RuO<sub>4</sub> on an amorphous SiO<sub>2</sub> surface with an Si-CH<sub>3</sub> density of 4.1 nm⁻², molecular adsorbate, areal density 0.69 nm⁻² by CCSD(T)-corrected RPA+rSE//r²SCAN+rVV10 (remark: not checked against measurements; one small patch, and a learned potential made the glass; at best metastable, as a reacted form is lower in r2SCAN+rVV10) => adsorption energy (negative if bound) -0.54 eV
Si(100)-(2×1) surface bearing one NH<sub>2</sub> and one H per Si–Si dimer (all NH<sub>2</sub> on the same side of the row) plus adsorbed atomic fluorine, θ = 0.85 nm⁻² by RPBE-D3//r²SCAN+rVV10 (remark: not checked against measurements; a bond of the surface opens) => adsorption energy (negative if bound) -3.76 eV, adsorption energy (against half a free F2 molecule) -2.78 eV
HNMe2 adsorbed on hydroxylated α-Al2O3(0001), with 15.3 bridging OH per nm², molecular adsorbate, areal density 0.73 nm⁻² by ωB97M-V//r²SCAN+rVV10 (remark: not checked against measurements) => adsorption energy (negative if bound) -0.62 eV
SO2 adsorbed on Ru(0001), with a quarter layer of O in hcp hollows (2×2), coverage 0.99 per nm², intact by vdW-DF2 (remark: not checked against measurements) => adsorption energy (negative if bound) -0.92 eV
BCl<sub>3</sub> adsorbed on an amorphous HfO<sub>2</sub> surface carrying 6.7 F per nm², molecular adsorbate, areal density 0.84 nm⁻² by ωB97M-V//r²SCAN+rVV10 (remark: not checked against measurements; one small patch, and a learned potential made the glass; the surface is metastable, as it has a lower form) => adsorption energy (negative if bound) -1.62 eV